| Crystal | Space group | Functional | Bulk elastic modulus [GPa] |
|---|---|---|---|
| TiBiFe2O6 | No. 146 | MACE-MPA-0 (machine-learned potential) | 124 |